Within r²SCAN, TbHg (space group Pm-3m, #221) is found to have a plasma energy of 4.56 eV, a root mean square (RMS) electron velocity on the Fermi surface of 5.11 ×10⁵ m/s and a ρλ of 13.1 ×10⁻¹⁶ Ω m². Ca2PtInO6 (space group P2_1/c, #14) was studied in r²SCAN, where its plasma energy equals 1.13 eV, its root mean square (RMS) electron velocity on the Fermi surface equals 1.19 ×10⁵ m/s, its ρλ equals 48.6 ×10⁻¹⁶ Ω m², its lowest free-carrier plasma energy equals 1.06 eV, its maximum plasma frequency equals 1.21 eV and its resistivity scaling figure of merit ρλ for the best axis equals 42.7 ×10⁻¹⁶ Ω m². Within r²SCAN, HoCo2Ge2 (space group I4/mmm, #139) is found to have a plasma energy of 3.54 eV, a root mean square (RMS) electron velocity on the Fermi surface of 3.95 ×10⁵ m/s, a ρλ of 16.3 ×10⁻¹⁶ Ω m², a lowest free-carrier plasma energy of 3.17 eV, a maximum plasma frequency of 4.20 eV and a resistivity scaling figure of merit ρλ for the best axis of 12.4 ×10⁻¹⁶ Ω m². MnFe (space group P-3m1, #164) was studied in r²SCAN, where its plasma energy equals 3.51 eV, its root mean square (RMS) electron velocity on the Fermi surface equals 2.62 ×10⁵ m/s, its ρλ equals 12.7 ×10⁻¹⁶ Ω m², its lowest free-carrier plasma energy equals 2.58 eV, its maximum plasma frequency equals 3.89 eV and its resistivity scaling figure of merit ρλ for the best axis equals 11.3 ×10⁻¹⁶ Ω m². Sr3Ni2Ga3 (space group C2/m, #12) was studied in r²SCAN, where its plasma energy equals 3.83 eV, its root mean square (RMS) electron velocity on the Fermi surface equals 5.42 ×10⁵ m/s, its ρλ equals 18.8 ×10⁻¹⁶ Ω m², its lowest free-carrier plasma energy equals 2.80 eV, its maximum plasma frequency equals 4.49 eV and its resistivity scaling figure of merit ρλ for the best axis equals 14.3 ×10⁻¹⁶ Ω m². Within r²SCAN, ScHfIrGa (space group P4mm, #99) is found to have a plasma energy of 4.35 eV, a root mean square (RMS) electron velocity on the Fermi surface of 5.19 ×10⁵ m/s, a ρλ of 14.0 ×10⁻¹⁶ Ω m², a lowest free-carrier plasma energy of 3.99 eV, a maximum plasma frequency of 4.52 eV and a resistivity scaling figure of merit ρλ for the best axis of 13.1 ×10⁻¹⁶ Ω m². YFe2SiC (space group Cmcm) was studied in r²SCAN, where its plasma energy equals 2.18 eV, its root mean square (RMS) electron velocity on the Fermi surface equals 2.70 ×10⁵ m/s, its ρλ equals 30.6 ×10⁻¹⁶ Ω m², its lowest free-carrier plasma energy equals 1.80 eV, its maximum plasma frequency equals 2.43 eV and its resistivity scaling figure of merit ρλ for the best axis equals 26.2 ×10⁻¹⁶ Ω m². Within r²SCAN, La3Rh2Ge7 (space group Cmmm, #65) is found to have a plasma energy of 3.72 eV, a root mean square (RMS) electron velocity on the Fermi surface of 4.75 ×10⁵ m/s, a ρλ of 18.1 ×10⁻¹⁶ Ω m², a lowest free-carrier plasma energy of 2.42 eV, a maximum plasma frequency of 4.44 eV and a resistivity scaling figure of merit ρλ for the best axis of 13.0 ×10⁻¹⁶ Ω m². Ca2Ir5SnSi2 (space group P4/mbm, #127) was studied in r²SCAN, where its plasma energy equals 3.58 eV, its root mean square (RMS) electron velocity on the Fermi surface equals 5.89 ×10⁵ m/s, its ρλ equals 23.8 ×10⁻¹⁶ Ω m², its lowest free-carrier plasma energy equals 2.43 eV, its maximum plasma frequency equals 5.18 eV and its resistivity scaling figure of merit ρλ for the best axis equals 12.4 ×10⁻¹⁶ Ω m². Sr2Pd5Si4 (space group Cmce, #64) was studied in r²SCAN, where its plasma energy equals 2.89 eV, its root mean square (RMS) electron velocity on the Fermi surface equals 4.10 ×10⁵ m/s, its ρλ equals 25.6 ×10⁻¹⁶ Ω m², its lowest free-carrier plasma energy equals 2.33 eV, its maximum plasma frequency equals 3.69 eV and its resistivity scaling figure of merit ρλ for the best axis equals 17.2 ×10⁻¹⁶ Ω m². Within r²SCAN, ScAmSe3 (space group Cmcm, #63) is found to have a plasma energy of 1.26 eV, a root mean square (RMS) electron velocity on the Fermi surface of 1.69 ×10⁵ m/s, a ρλ of 56.4 ×10⁻¹⁶ Ω m², a lowest free-carrier plasma energy of 1.09 eV, a maximum plasma frequency of 1.41 eV and a resistivity scaling figure of merit ρλ for the best axis of 41.6 ×10⁻¹⁶ Ω m². Within r²SCAN, CrNi2Cu (space group P4/mmm, #123) is found to have a plasma energy of 3.14 eV, a root mean square (RMS) electron velocity on the Fermi surface of 2.74 ×10⁵ m/s, a ρλ of 15.8 ×10⁻¹⁶ Ω m², a lowest free-carrier plasma energy of 2.77 eV, a maximum plasma frequency of 3.32 eV and a resistivity scaling figure of merit ρλ for the best axis of 13.8 ×10⁻¹⁶ Ω m². Sr2NiPt3Sn4 (space group P-4m2, #115) was studied in r²SCAN, where its plasma energy equals 4.49 eV, its root mean square (RMS) electron velocity on the Fermi surface equals 6.19 ×10⁵ m/s, its ρλ equals 15.5 ×10⁻¹⁶ Ω m², its lowest free-carrier plasma energy equals 3.03 eV, its maximum plasma frequency equals 5.07 eV and its resistivity scaling figure of merit ρλ for the best axis equals 11.8 ×10⁻¹⁶ Ω m². Cu7Ag (space group Cmmm, #65) was studied in r²SCAN, where its plasma energy equals 8.39 eV, its root mean square (RMS) electron velocity on the Fermi surface equals 10.8 ×10⁵ m/s, its ρλ equals 7.76 ×10⁻¹⁶ Ω m², its lowest free-carrier plasma energy equals 8.25 eV, its maximum plasma frequency equals 8.47 eV and its resistivity scaling figure of merit ρλ for the best axis equals 7.46 ×10⁻¹⁶ Ω m². BaMg4Zn (space group Pmma, #51) was studied in r²SCAN, where its plasma energy equals 3.60 eV, its root mean square (RMS) electron velocity on the Fermi surface equals 5.16 ×10⁵ m/s, its ρλ equals 21.4 ×10⁻¹⁶ Ω m², its lowest free-carrier plasma energy equals 2.25 eV, its maximum plasma frequency equals 4.46 eV and its resistivity scaling figure of merit ρλ for the best axis equals 15.4 ×10⁻¹⁶ Ω m². Within r²SCAN, Mo3PdPtN (space group P2_13, #198) is found to have a plasma energy of 1.36 eV, a root mean square (RMS) electron velocity on the Fermi surface of 2.15 ×10⁵ m/s and a ρλ of 63.2 ×10⁻¹⁶ Ω m². LiSn (space group P2/m) was studied in r²SCAN, where its plasma energy equals 6.50 eV, its root mean square (RMS) electron velocity on the Fermi surface equals 11.3 ×10⁵ m/s, its ρλ equals 13.9 ×10⁻¹⁶ Ω m², its lowest free-carrier plasma energy equals 4.41 eV, its maximum plasma frequency equals 7.87 eV and its resistivity scaling figure of merit ρλ for the best axis equals 10.1 ×10⁻¹⁶ Ω m². Within r²SCAN, Sr2Pt2Ag (space group C2/c, #15) is found to have a plasma energy of 3.29 eV, a root mean square (RMS) electron velocity on the Fermi surface of 5.66 ×10⁵ m/s, a ρλ of 27.2 ×10⁻¹⁶ Ω m², a lowest free-carrier plasma energy of 2.65 eV, a maximum plasma frequency of 3.82 eV and a resistivity scaling figure of merit ρλ for the best axis of 22.2 ×10⁻¹⁶ Ω m². Within r²SCAN, CaNi4Si6 (space group I-42m, #121) is found to have a plasma energy of 4.11 eV, a root mean square (RMS) electron velocity on the Fermi surface of 5.49 ×10⁵ m/s, a ρλ of 17.1 ×10⁻¹⁶ Ω m², a lowest free-carrier plasma energy of 3.04 eV, a maximum plasma frequency of 4.55 eV and a resistivity scaling figure of merit ρλ for the best axis of 14.4 ×10⁻¹⁶ Ω m². Within r²SCAN, ThHg3 (space group P6_3/mmc, #194) is found to have a plasma energy of 4.01 eV, a root mean square (RMS) electron velocity on the Fermi surface of 5.53 ×10⁵ m/s, a ρλ of 18.1 ×10⁻¹⁶ Ω m², a lowest free-carrier plasma energy of 4.00 eV, a maximum plasma frequency of 4.02 eV and a resistivity scaling figure of merit ρλ for the best axis of 18.1 ×10⁻¹⁶ Ω m². Within r²SCAN, NiSn (space group Pbam) is found to have a plasma energy of 4.27 eV, a root mean square (RMS) electron velocity on the Fermi surface of 5.93 ×10⁵ m/s, a ρλ of 17.1 ×10⁻¹⁶ Ω m², a lowest free-carrier plasma energy of 2.67 eV, a maximum plasma frequency of 5.96 eV and a resistivity scaling figure of merit ρλ for the best axis of 9.27 ×10⁻¹⁶ Ω m². TiTa3Ga2C2 (space group P3m1) was studied in r²SCAN, where its plasma energy equals 4.00 eV, its root mean square (RMS) electron velocity on the Fermi surface equals 4.89 ×10⁵ m/s, its ρλ equals 16.3 ×10⁻¹⁶ Ω m², its lowest free-carrier plasma energy equals 2.75 eV, its maximum plasma frequency equals 4.50 eV and its resistivity scaling figure of merit ρλ for the best axis equals 13.4 ×10⁻¹⁶ Ω m². Within r²SCAN, YPd4Au5 (space group C2/m, #12) is found to have a plasma energy of 4.29 eV, a root mean square (RMS) electron velocity on the Fermi surface of 6.27 ×10⁵ m/s, a ρλ of 18.1 ×10⁻¹⁶ Ω m², a lowest free-carrier plasma energy of 3.64 eV, a maximum plasma frequency of 4.70 eV and a resistivity scaling figure of merit ρλ for the best axis of 15.4 ×10⁻¹⁶ Ω m². CrFe6Ge (space group Pm-3, #200) was studied in r²SCAN, where its plasma energy equals 3.99 eV, its root mean square (RMS) electron velocity on the Fermi surface equals 3.53 ×10⁵ m/s, its ρλ equals 13.4 ×10⁻¹⁶ Ω m² and its degree of spin polarization of the current equals 60 %. Sr2Pb3 (space group P4/mbm) was studied in r²SCAN, where its plasma energy equals 3.90 eV, its root mean square (RMS) electron velocity on the Fermi surface equals 6.39 ×10⁵ m/s, its ρλ equals 22.1 ×10⁻¹⁶ Ω m², its lowest free-carrier plasma energy equals 3.58 eV, its maximum plasma frequency equals 4.05 eV and its resistivity scaling figure of merit ρλ for the best axis equals 21.6 ×10⁻¹⁶ Ω m². V12InAl3 (space group Pmmm, #47) was studied in r²SCAN, where its plasma energy equals 1.81 eV, its root mean square (RMS) electron velocity on the Fermi surface equals 1.50 ×10⁵ m/s, its ρλ equals 24.6 ×10⁻¹⁶ Ω m², its lowest free-carrier plasma energy equals 1.78 eV, its maximum plasma frequency equals 1.86 eV and its resistivity scaling figure of merit ρλ for the best axis equals 23.7 ×10⁻¹⁶ Ω m². Ca6Ni2Sn (space group Immm) was studied in r²SCAN, where its plasma energy equals 1.91 eV, its root mean square (RMS) electron velocity on the Fermi surface equals 2.92 ×10⁵ m/s, its ρλ equals 43.6 ×10⁻¹⁶ Ω m², its lowest free-carrier plasma energy equals 1.43 eV, its maximum plasma frequency equals 2.57 eV and its resistivity scaling figure of merit ρλ for the best axis equals 28.2 ×10⁻¹⁶ Ω m². Within r²SCAN, Th8Al4H11 (space group P-42m) is found to have a plasma energy of 1.32 eV, a root mean square (RMS) electron velocity on the Fermi surface of 2.15 ×10⁵ m/s, a ρλ of 65.2 ×10⁻¹⁶ Ω m², a lowest free-carrier plasma energy of 1.16 eV, a maximum plasma frequency of 1.40 eV and a resistivity scaling figure of merit ρλ for the best axis of 57.9 ×10⁻¹⁶ Ω m². Within r2SCAN+rVV10, NiHfTe2 (space group Cmce) is found to have a plasma energy of 1.70 eV, a root mean square (RMS) electron velocity on the Fermi surface of 4.07 ×10⁵ m/s, a ρλ of 71.6 ×10⁻¹⁶ Ω m², a lowest free-carrier plasma energy of 0.96 eV, a maximum plasma frequency of 2.14 eV and a resistivity scaling figure of merit ρλ for the best axis of 48.2 ×10⁻¹⁶ Ω m². YAu2GaAl (space group P4/nmm) was studied in r²SCAN, where its plasma energy equals 5.48 eV, its root mean square (RMS) electron velocity on the Fermi surface equals 7.46 ×10⁵ m/s, its ρλ equals 12.8 ×10⁻¹⁶ Ω m², its lowest free-carrier plasma energy equals 4.20 eV, its maximum plasma frequency equals 6.02 eV and its resistivity scaling figure of merit ρλ for the best axis equals 10.7 ×10⁻¹⁶ Ω m². Pt5GaAl2 (space group Pbam, #55) was studied in r²SCAN, where its plasma energy equals 3.78 eV, its root mean square (RMS) electron velocity on the Fermi surface equals 5.03 ×10⁵ m/s, its ρλ equals 19.2 ×10⁻¹⁶ Ω m², its lowest free-carrier plasma energy equals 3.37 eV, its maximum plasma frequency equals 4.38 eV and its resistivity scaling figure of merit ρλ for the best axis equals 15.6 ×10⁻¹⁶ Ω m². Ti2PtCu (space group I4/mmm, #139) was studied in r²SCAN, where its plasma energy equals 5.12 eV, its root mean square (RMS) electron velocity on the Fermi surface equals 4.11 ×10⁵ m/s, its ρλ equals 8.19 ×10⁻¹⁶ Ω m², its lowest free-carrier plasma energy equals 5.09 eV, its maximum plasma frequency equals 5.19 eV and its resistivity scaling figure of merit ρλ for the best axis equals 7.81 ×10⁻¹⁶ Ω m².